Calculated properties

Crystal & Symmetry & System & Theory & Remark & Result \\
\hline
Al(N,N'-dimethylacetamidinate)(CH$_3$)$_2$ fragment on Al/Ru-terminated RuAl(110) & - & Me-amd: N,N'-dimethylacetamidinate & optB88-vdW//rev-vdW-DF2 & the same calculation in rev-vdW-DF2 missed its lab check on binding energies; some starts fell apart, so it may be short-lived & harmonic Gibbs free energy of adsorption at 10 Pa and 200 °C -0.37 eV; harmonic Gibbs free energy of adsorption at 10 Pa and 300 °C -0.03 eV; harmonic Gibbs free energy of adsorption at 10 Pa and 400 °C 0.32 eV \\
Tl-doped Si$_3$Ge (P-4m2, 1.5×10²¹ cm⁻³, 12.5% of Ge sites substituted) & - & ordered alloy, neutral dopants in a periodic supercell, undoped r2SCAN lattice parameters, without SOC & HSE06 on r2SCAN geometries & not checked against measurements & valence band edge shift due to doping (lowest split component) -0.841 eV; SW of the lowest VBM sublevel 15 %; doping-induced shift of the second-lowest sublevel of the split valence band edge 0.362 eV; spectral weight carried by the second-lowest component of the split valence band maximum 82 % \\
the gas-phase protolysis Ta(CH3)2(OH)Cl2 + H2O → Ta(CH3)(OH)2Cl2 + CH4 & - & - & ωB97X-D3(BJ) & - & ΔS‡ (298 K, 1 bar, singlet path, vs. separated reactants) -161.4 J/(mol K); zero-point vibrational energy contribution to the enthalpy of activation from separated reactants along the singlet path 0.2 kJ/mol \\
hydrogenated amorphous silicon carbonitride (SiCN:H) with 21% H (modelled as Si46N32C26H28) & - & reaction Si-N + HCl → Si-Cl + H-N of one molecule with one Si-N bond, at one 1.73 Å bond picked as typical, with the attacked Si bonded to 1 H, 2 N and 1 C, and the leaving N to 3 Si at angles of 123° and 126° to the bond & r2SCAN+rVV10 & the glass is a bond-switching model; other bonds change too; this glass's gap and easiest reactions may be those of defects; the molecule splits at another bond first; the attacked bond doesn't fully break & ZPE correction to ΔE$_{rxn}$ (relative to the separated gas molecule and glass) 0.20 eV \\
Ni1 Si2 & Fm$\bar{3}$m, No. 225 & cobalt substitutional on nickel (CoNi) & r2SCAN & not checked against measurements & solution energy of Co relative to bulk Co and bulk Ni -0.62 eV \\
α-GaN & - & phosphorus–fluorine complex (P$_{\mathrm{N}}$–F$_{\mathrm{i}}$), charge +3, C1 symmetry, atom: the defect's F, with 3 Ga as neighbours & r2SCAN & the structure may be metastable in r2SCAN & on-site IFC along the stiffest principal axis (rest of the lattice fixed) 13.6 eV/Å²; on-site IFC (intermediate axis, other atoms fixed) 4.25 eV/Å²; smallest eigenvalue of the on-site force-constant matrix with all other atoms held fixed 3.37 eV/Å² \\
surface reaction (CH$_3$)$_3$CNH$_2$_ads → CH$_3$C(CH$_2$)(CH$_3$)NH$_2$_ads + H_ads on Ru(0001) with 2.9 × 10¹⁴ cm⁻² of preadsorbed CH$_2$CHCH$_2$ & - & A = 1.02 nm² & RPBE//rev-vdW-DF2 & the reactant is unbound in this method, so this means little & activation energy from the adsorbed reactant 1.08 eV \\
Mo(110): H$_2$O$_2$* → 2 OH* & - & - & r2SCAN+rVV10//rev-vdW-DF2 & the same calculation in rev-vdW-DF2 missed its lab check; no saddle, as the path falls straight to the products; a reactant or product has no intact minimum & highest energy on the proposed pathway, relative to the vapour-phase reactant -0.89 eV \\
4H-SiC & - & defect pair of a vanadium substitutional on silicon and hydrogen in an interstitial position, 4H polytype, charge -1, spin 1/2, on the hexagonal site of Si, about Cs symmetry, nucleus: Si with 4 C at 1.84 to 1.89 Å, 3.13 Å from the atom with the most spin, mean of 2 alike & HSE06 & a mean over unlike nuclei or directions; the isotropic part lacks core polarization & isotropic ²⁹Si hyperfine parameter A$_{iso}$ -18.9 MHz; ²⁹Si dipolar hyperfine coupling T (A∥ = a$_{iso}$ + 2T) -1.29 MHz \\
Hf1 O4 Zr1 & Pc, No. 7 & scandium–tungsten complex (ScHf–WHf), polar orthorhombic phase, Hf and Zr in alternate (001) planes, charge 0, spin 1/2, about C1 symmetry, nucleus: O with 1 W at 2.06 Å, 2 Zr at 2.17 to 2.30 Å and 1 Hf at 2.28 Å, 2.06 Å from the atom with the most spin & PBEsol on HSE06 geometries & - & isotropic ¹⁷O hyperfine constant A$_{iso}$ 1.31 MHz; anisotropic part b of the ¹⁷O hyperfine interaction (A∥ = a$_{iso}$ + 2b) -4.59 MHz; ¹⁷O quadrupolar coupling constant C$_Q$ -1.89 MHz; net unpaired spin inside the atomic Voronoi polyhedron 0.042 electrons \\
gaseous MoCp2Br & - & name: bromobis(cyclopentadienyl)molybdenum & binary-encounter-Bethe (BEB) theory on G0W0 levels//ωB97X-D3(BJ) & not checked against measurements & peak electron-impact TICS 36.0 Å²; electron energy E$_{max}$ at peak ionization cross section 66 eV \\
Al3 Ga1 P4 & P$\bar{4}$3m, No. 215 & sodium substitutional on aluminum (NaAl), ordered phase of the alloy & DD-RSH-CAM & - & minimum Na–P interatomic distance in charge state -1 2.58 angstrom; Na dopant offset from the lattice site at q = -1 0.19 angstrom; minimum Na–P interatomic distance in charge state -2 2.57 angstrom; Na dopant offset from the lattice site at q = -2 0.02 angstrom \\
B4 ZnO & - & copper–nitrogen complex (CuZn–NO), charge -1, spin 1/2, about C3v symmetry, nucleus: Zn with 1 N at 1.92 Å and 3 O at 2.01 to 2.03 Å, 3.09 Å from the atom with the most spin, mean of 3 alike & DD-PBE0 on HSE06 geometries & the isotropic part lacks core polarization & isotropic hyperfine coupling constant of ⁶⁷Zn -5.29 MHz; ⁶⁷Zn dipolar hyperfine coupling T (A∥ = a$_{iso}$ + 2T) -0.84 MHz \\
OH-terminated amorphous SiO$_2$ (4.1 OH nm⁻²) & - & band of the bend of CH bonded to two C and Ru (the 3rd highest in wavenumber of 3 such; 5 modes per cell) at the reacting site before the step O-H* + O-Ru(EtCp)* → (O)2Ru* + EtCpH (earlier: Ru(EtCp)(dmpd) binds at O-H and loses dmpd as Hdmpd; dmpd = 2,4-dimethylpentadienyl), simulation cell of 1.5 nm² & rev-vdW-DF2 & such values missed their lab check in r2SCAN+rVV10; one small patch, and a learned potential made the glass & ω$_{harm}$ (intensity-weighted mean) 837 cm^-1 \\
the aqueous cleavage of the Si-O bond of Si(OH)3-OB(OH)3⁻ (a cluster model of borosilicate glass) by H2PO4⁻ & - & 3 further explicit waters, etchant at 1 mol/L, associative path & LC-ωPBE-D3(BJ)/SMD//B3LYP-D4 & this method missed its lab check; continuum solvation is poor at so high a charge & effective activation Gibbs energy at 25 °C (maximum rise above the lowest preceding minimum, reactants included) 49.8 kJ/mol; log10 of the Eyring rate constant per bond (s⁻¹) at 25 °C and 1 M etchant 4.1 \\
fluorinated β-Ga$_2$O$_3$(010) with 2.9 terminal and 8.7 bridging F per nm² & - & etch step *GaF2 + HCl(g) → *GaF2-Cl + H (on 1 O) (HCl splitting its H-Cl bond), at a site with one Ga that starts bonded to F at 1.75, F at 1.99, O at 1.87, O at 1.87 and O at 2.05 Å, 1.37 nm² cell & r2SCAN+rVV10 & the surface is metastable, as it has a lower form & outward dipole moment of the cell with the products adsorbed, relative to the unreacted surface -0.04 e Å \\
rutile TiO$_2$ & - & platinum substitutional on titanium (PtTi), M$_{tot}$ = 1 μ_B at q = +1, M$_{tot}$ = 0 μ_B at q = 0 & HISS & depends on the cell's size; such values missed their lab check & emission bandwidth at 0 K for electron capture by a center of charge +1 0.53 eV \\
amorphous gallium-zinc oxide (5:1 Ga:Zn) & - & O atom (neighbours Ga at 1.87 Å (which has 4 O), Ga at 1.91 Å (4 O), Ga at 1.93 Å (4 O); 1.81 Å from the defect) at an O vacancy (charge +2; the missing O was bonded to 2 Ga and 2 Zn; nearest metals Ga at 2.2 Å, Ga at 2.4 Å, Zn at 2.5 Å, Zn at 2.7 Å and Ga at 3.0 Å) & r2SCAN with a full core hole & such values missed their lab check; a learned potential made the glass; includes a lasting rearrangement of the glass & O K-edge XAS onset shift vs. the same atom in the defect-free structure 0.36 eV; O K-edge XAS spectral centroid relative to that of the same atom in the absence of the defect -0.61 eV \\
Co & Fm$\bar{3}$m, No. 225 & interstitial O paired with Ru substituting for Co, 2.03 Å pair in a 108-site cell, 4 host atoms common to both first shells, O–Co coordination number 5 & r2SCAN & - & μ(Ru) 1.18 μB; μ(O) 0.15 μB \\
a Si vacancy near the interface of SiO2 on Si(111) & - & 4.0 Å into the Si from interface 1, at a site bonded to 4 Si & HSE06 & one site in one model; one charge is only metastable; a nearby site is lower; a lower state of another sort isn't counted; this method missed its lab check & charge transition level above the Si VBM for +2 → +1, at the fixed geometry of the initial charge state -0.18 eV; lattice relaxation energy following the vertical +2 → +1 transition 0.15 eV; total mass-weighted displacement, +2/+1 2.3 amu^½ Å \\
aqueous-phase hydrolysis of the Si-N linkage by water in the SiF$_3$-NHCH$_3$ cluster representing SiCN & - & pure water, 3 explicit water molecules added, via the associative pathway & DLPNO-CCSD(T)/CBS//B3LYP-D4 plus ωB97M-V/SMD solvation & this method missed its lab check & complexation free energy at 25 °C (reactant complex minus separated reactants) 26.4 kJ/mol; relative free energy ΔG of the adduct IM1 at 25 °C (separated reactants taken as zero) 15.6 kJ/mol; ΔG(IM2) relative to isolated reactants (adduct, T = 25 °C) 28.1 kJ/mol; relative Gibbs energy of intermediate 3 (adduct, 25 °C, separated reactants = 0) -54.0 kJ/mol; TS4 Gibbs energy ΔG referenced to the separate reactants at 25 °C (Si–N bond rupture) -5.1 kJ/mol; ΔG of the product complex vs. separated reactants (25 °C) -89.9 kJ/mol \\
C1 Ta2 & P$\bar{3}$m1, No. 164 & rhodium substitutional on tantalum (RhTa), chemical potentials bounded by the elemental phases or spontaneous vacancy formation, competing compounds not considered & RPBE on r2SCAN geometries & not checked against measurements & defect formation energy of dissolved Rh, Ta-rich chemical potentials, bulk Rh reference 1.81 eV; defect formation energy of dissolved Rh, C-rich chemical potentials, bulk Rh reference 0.82 eV \\
isolated S adatom on Ni(100) & - & - & RPBE & the same calculation in r2SCAN+rVV10 missed its lab check on barriers & activation energy for adatom hopping along the easiest direction 1.062 eV \\
amorphous phase of In-Ga-Zn-O with 2:1:3 cation stoichiometry & - & In atom (bonded to 5 O; 3.77 Å from the defect) at interstitial H (charge +1; as a hydroxyl; nearest metals Ga at 2.5 Å, In at 2.5 Å, Ga at 2.8 Å, Zn at 2.9 Å and In at 2.9 Å) & HSE06 on r2SCAN geometries & such values missed their lab check, which had only other elements; a learned potential made the glass & C_Q(¹¹⁵In) -150 MHz \\
Al$_{0.25}$Ga$_{0.75}$N grown pseudomorphically on GaN(0001) & - & N atom (bonded to 4 Ga at 1.86 to 2.01 Å; 3.2 Å from the defect's centre; 4.2 Å into the GaN from the interface at the Ga face (0001) of GaN) at an N vacancy (charge +3; 4.2 Å into the GaN from the interface at the Ga face (0001) of GaN) in a stack & HSE06 ΔSCF & atoms' shifts narrowly missed their lab check; one small model of the interface; the alloy is an ordered stand-in & defect-induced shift in the N 1s binding energy of the same atom 1.29 eV \\
AlCl3 adsorbed on Al/Cu-terminated θ-CuAl2(101) & - & - & rev-vdW-DF2 & - & nearest-neighbour Al_ads–Cu_surf distance 2.38 angstrom; d$_{min}$(Al_ads-Al_surf) 3.04 angstrom; nearest-neighbour Cl_ads–Al_surf distance 2.29 angstrom; longest Al-Cl bond length in the adsorbate 2.42 angstrom \\
diamond cubic Si & - & gold–lithium complex (Au$_{\mathrm{Si}}$–Li$_{\mathrm{i}}$), charge -1, spin 1/2, about C1 symmetry, nucleus: Si with 3 Si at 2.32 to 2.36 Å, 1 Au at 2.41 Å and 1 Li at 2.69 Å, 3.81 Å from the atom with the most spin & HSE06 & - & net unpaired spin inside the atomic Voronoi polyhedron 0.069 electrons; s contribution to the site's PAW-sphere spin magnetisation 0.004 electrons; l = 1 component of the spin population in the atom's PAW sphere 0.022 electrons; N$_d$↑ − N$_d$↓ in the atom's PAW sphere 0.002 electrons \\
Al1 Os1 & Pm$\bar{3}$m, No. 221 & rhodium diffusion by exchange with a vacancy, substituting for Os, as a complex with a vacant Os site & RPBE on r2SCAN geometries & not checked against measurements; activation energies built on it missed their lab check & migration energy for three-dimensional diffusion 2.83 eV; E$_{saddle}$,max (solute hops) − E$_{min}$ (solute–vacancy pair) 2.29 eV \\
clean Ir(111) & - & ordered monolayer of the carboxylic acid C13H10O2 (R-COOH → RCOO* + ½ H2, R = biphenyl-4-yl), 5.24 × 10¹⁴ molecules/cm², 2 per cell & optB88-vdW on rev-vdW-DF2 geometries & not checked against measurements; a thicker slab probably binds a little more strongly & average reaction energy per adsorbate (uncoated surface and gas as reference, negative = favourable) -1.67 eV \\
amorphous indium-gallium oxide (1:2 In:Ga) & - & O atom (bonded to 1 In and 1 Ga; 2.70 Å from the defect) at interstitial H (charge -1; as a hydroxyl; nearest metals Ga at 2.4 Å, Ga at 2.5 Å, Ga at 2.6 Å, Ga at 2.6 Å and In at 2.8 Å) & HSE06 on r2SCAN geometries & such values missed their lab check; a learned potential made the glass; metals trap two of the electrons, and in HSE06 such forms are almost never as stable as charge +1; includes a lasting rearrangement of the glass & ¹⁷O quadrupole coupling constant (C_Q) -7.30 MHz \\
amorphous In-Zn oxide (In:Zn = 2:1) & - & O atom (bonded to 3 In and 1 Zn at 2.14 to 2.30 Å), defect-free, quenched sample 3 & LAK on r2SCAN geometries & such values missed their lab check; a learned potential made the glass & ¹⁷O quadrupole coupling constant (C_Q) 3.50 MHz \\
homogeneous gas-phase protolytic reaction between TiCl$_3$F and HF producing TiCl$_2$F$_2$ and HCl & - & - & PBE0-D3(BJ)//ωB97X-D3(BJ) & the same calculation in ωB97M-V missed its lab check on activation energies & activation enthalpy at 298 K relative to the separated reactants on the singlet surface 23.6 kJ/mol \\